Task: estimate the HSE06 result for Rb2AgTmCl6 (Fm-3m) (remark: 4f levels left out).
Answer: calculated band gap 5.16 eV

Q: What does r2SCAN give for inverse perovskite LiSrF3?
A: The volume is 11.1 Å³/atom.

Task: estimate the r2SCAN+rVV10 result for Cs2AuInBr6 (Fm-3m).
Answer: density 5.35 g/cm³, energy above competing phases 85 meV/atom, cohesive energy 2.94 eV/atom and states at Fermi level 0.15 per eV per atom

Task: estimate the r2SCAN result for La2NiMn5O12 (Immm).
Answer: magnetic moment 0.85 μB/atom

Q: What does r2SCAN+U give for Mn2O3(OH) (P21)?
A: The volume is 8.7 Å³/atom.

Q: What does r2SCAN+U give for Rb2MgMnF6 (P4/mmm)?
A: The volume is 14.3 Å³/atom.

Task: estimate the r2SCAN result for Li6MgMoO6F2 (Immm).
Answer: formation energy -2.57 eV/atom

Task: estimate the r2SCAN result for PdCuZn2 (Fm-3m).
Answer: bulk modulus 147 GPa, shear modulus 28 GPa and Young's modulus 78 GPa